First-principles data

Calculations on the reaction TiI4* + AlH3* → AlH3I* + TiI3* on Al-terminated Al3Ti(110) with harmonic transition-state theory on r²SCAN+rVV10//rev-vdW-DF2 (remark: the same calculation in rev-vdW-DF2 missed its lab check on barriers; may include the slab's own magnetism; no saddle was found on the path) yield a log10 of the forward rate coefficient in s⁻¹ per surface site at 200 °C, for unit coverages of the reactants of 7.9, a log10 of the forward rate coefficient in s⁻¹ per surface site at 300 °C, for unit coverages of the reactants of 9.0, a log10 of the forward rate coefficient in s⁻¹ per surface site at 400 °C, for unit coverages of the reactants of 9.8 and a log10 of the reverse rate constant in s⁻¹ at 300 °C, per site at unit coverages of 7.7. With DFT-r2SCAN, we obtain for an O atom (bonded to 1 In and 3 Ga; to 1 In and 2 Ga without the defect; 2.40 Å from the defect) at interstitial H (charge -1; as H on metal; nearest metals Ga at 1.7 Å, Zn at 1.8 Å, Ga at 2.5 Å, In at 2.9 Å and In at 3.2 Å) in amorphous phase of InGaZnO4 (3 K/ps quench) (remark: not checked against measurements; a learned potential made the glass; usually not the lowest form at this charge; without the cell's charged background, about 0.2 eV higher per unit of positive charge; with the core hole its sign may differ) an initial-state O 1s binding energy relative to the average for oxygen in the defect-free film of 0.26 eV and an initial-state ΔBE(O 1s) vs. the same atom without the defect of 0.05 eV. With r²SCAN+rVV10, we obtain for one H2 molecule in a-Si2N2O (at one cell's bottleneck, in a ring of 6 Si, 2 N and 4 O atoms, centred 1.97 Å from the nearest atom of the undisturbed glass, closest contact H to O 2.13 Å, at the transition state) (remark: a learned potential made the glass) a highest harmonic vibrational wavenumber of the guest in the rigid glass of 4500 cm-1, a harmonic wavenumber ν̃ of the 2nd highest guest mode in a rigid glass matrix of 1070 cm-1, a 3rd highest harmonic frequency from the guest-only partial Hessian of 650 cm-1, a 4th highest harmonic frequency of the guest (host atoms fixed) of 570 cm-1 and a 5th highest harmonic frequency of the guest (host atoms fixed) of 470 cm-1. With scalar-relativistic CCSD(T), we obtain for an isolated pair of neutral Pd and Hg atoms (lowest electronic state found, relative to the separate atoms) (remark: not checked against measurements) an energy relative to the separated atoms at R = 0.9 Å of 470.4 eV, an energy relative to the separated atoms at R = 1 Å of 299.2 eV, an energy relative to the separated atoms at R = 1.1 Å of 194.4 eV, an energy relative to the separated atoms at R = 1.2 Å of 127.7 eV, an energy relative to the separated atoms at R = 1.3 Å of 83.78 eV and an energy relative to the separated atoms at R = 1.4 Å of 54.93 eV. With transition-state theory on r²SCAN+rVV10 (no better than guessing on published processes), we obtain for the initial uptake of (tert-butyl)phosphine with no inhibitor on clean Si(100)-p(2×2) with buckled dimers vs. amorphous HfO2 with 6.7 OH/nm² (precursor at 10 Pa) (remark: this method missed its lab check on sticking probabilities; first steps on ideal surfaces, not a film's selectivity; one patch of a glass that a learned potential made; the limits are for a further step that takes 1 s or no time; this approach missed its lab check on selectivity; uptake on bare Si may be too low) a lower limit of the log10 uptake rate ratio (bare Si/HfO2) at 400 °C of 4.8, a lower limit of the log10 uptake rate ratio (bare Si/HfO2) at 500 °C of 2.7, a lower limit of the log10 uptake rate ratio (bare Si/HfO2) at 600 °C of 1.7, a log10 uptake rate ratio (bare Si/HfO2, 400 °C, upper bound) of 14.0, a log10 uptake rate ratio (bare Si/HfO2, 500 °C, upper bound) of 13.3 and a log10 uptake rate ratio (bare Si/HfO2, 600 °C, upper bound) of 12.3. With PBEsol ΔSCF on r²SCAN+rVV10 geometries, we obtain for a C atom (bonded to 2 H, C and Ga, and to Ti of the surface) of intact adsorbed GaEt3 on clean (001) face of TiSi2 in the C54 structure (coverage 0.64 per nm²) (remark: not checked against measurements; the thin slab distorts; the surface is metastable, as it has a lower form; at best metastable, as a reacted form is lower) a core-level C 1s binding-energy shift (relative to C bonded to 2 H, C and Ga in gaseous GaEt3, after adding the adsorbate-free surface's work function) of -1.57 eV. Calculations on an O atom (bonded to 1 In and 3 Zn; 3.27 Å from the defect) at an O vacancy (charge 0; the missing O was bonded to 4 Zn; nearest metals Zn at 1.5 Å, Zn at 1.8 Å, Zn at 1.9 Å, Zn at 3.2 Å and Zn at 3.3 Å) in non-crystalline In–Ga–Zn oxide with [In]:[Ga]:[Zn] = 1:1:4 with LAK on r²SCAN geometries (remark: such values missed their lab check; a learned potential made the glass) yield a C_Q (e²qQ/h) of ¹⁷O of -1.73 MHz. With r²SCAN on r²SCAN+rVV10 geometries, we obtain for a C atom (in CH3Ga; bonded to 3 H and Ga) of the adsorbed product of the step O-H* + O-GaMe2* → (O)2GaMe* + CH4 (earlier: GaMe3 binds at O-H and loses Me as CH4) on amorphous SiO2 with 4.1 OH per nm² (coverage 0.69 per nm²) (remark: one small patch, and a learned potential made the glass; the surface is metastable, as it has a lower form; the product may have lower forms) a ground-state Bader charge of C of -0.40 e, a QTAIM charge of C in the presence of the core hole, including the hole's charge of -1.21 e and a change in adsorbate Bader electron population from the ground state to the core-hole state (overestimates electron transfer) of 0.21. With transition-state theory on rev-vdW-DF2//r²SCAN+rVV10, we obtain for the reaction C4H10O3P* + H2O → BuPO3H2 + OH* at a full inhibitor layer of butylphosphonic acid (bound by BuPO3H2 → PC4H10O3* + ½ H2; 5.9 per nm²) on clean molybdenum (110) surface (1.54 nm² cell, gas at 10 Pa) (remark: r2SCAN+rVV10 missed its lab check on layers' densities and losses; a higher saddle may lie on the way; includes a rearrangement of the surface; other bonds change too) an activation energy of the reaction from the adsorbed state, from the local Arrhenius slope at 250 °C of 0.74 eV and a lg(k/s⁻¹) for the reaction starting from the adsorbed state, 250 °C of 2.5. Calculations on tetragonal (P42/nmc) Hf0.5Zr0.5O2 with V on 12.5% of the cation sites and compensating vacancies on 3.12% of the cation sites (stress-free, one quasi-random Zr14Hf13V4O64 cell) with DFT-PBEsol (remark: the same calculation in r2SCAN+rVV10 missed its lab check; the tetragonal cell is distorted, and is tetragonal only on average) yield a mean strain-clamped static permittivity, electronic plus ionic of 31.1, a lowest principal static κ at fixed strain of 22.4, a middle principal static relative permittivity at fixed strain of 32.2 and a largest principal static dielectric constant at fixed strain of 38.6. With B2GP-PLYP-D3(BJ)//ωB97X-D3(BJ), we obtain for gaseous SnFBr2 (name: dibromofluorotin) (remark: not checked against measurements) a vertical ionization energy of 9.51 eV, an adiabatic ionization energy of 8.67 eV, a VEA of 3.36 eV, an adiabatic EA of 4.07 eV and a vertical detachment energy (VDE) of the anion of 4.45 eV. Calculations on an isolated system of one neutral scandium atom and one neutral niobium atom (lowest electronic state found, head-on collision, by centre-of-mass energy) with scalar-relativistic MP2 (remark: not checked against measurements) yield a closest-approach distance at 30 eV of 1.276 Å, a closest-approach distance at 100 eV of 1.031 Å, a closest-approach distance at 300 eV of 0.805 Å and a closest-approach distance at 1000 eV of 0.572 Å. Calculations on the reaction CH4* → CH3* + H* on Ni-terminated δ-Ni2Si(100) (axes b < a < c) with RPBE//rev-vdW-DF2 (remark: not checked against measurements) yield a reaction energy with each species adsorbed separately of 0.47 eV. Calculations on the aqueous cleavage of the Si-F bond of SiH3-F by OH⁻ (3 further explicit waters, etchant at 1 mol/L, associative path) with ωB97M-V/SMD//B3LYP-D4 (remark: this method missed its lab check; no saddle was found, so a constrained structure stands in for it; in ωB97M-V/SMD it lies below a neighboring minimum, so is no barrier from that side) yield an activation free energy ΔG‡ from the isolated reactants to TS1 at 25 °C (H transfer with formation of the Si-O bond) of 29.5 kJ mol⁻¹. Calculations on gaseous RuCp(allyl)(CO) (name: (allyl)(carbonyl)(cyclopentadienyl)ruthenium) with B2GP-PLYP-D3(BJ)//ωB97X-D3(BJ) (remark: not checked against measurements) yield a vertical ionization energy of 7.87 eV and an adiabatic ionization energy of 7.28 eV. Calculations on gaseous IrS2 (name: iridium disulfide) with r²SCAN-D4//ωB97X-D3(BJ) yield a relative electronic energy of the quartet state (doublet = 0) of 0.15 eV.